Calculated properties

According to DFT-PBEsol, LaBiSc2O6 (No. 31) (remark: doubtful) has an electron band mass of 1.06 mₑ.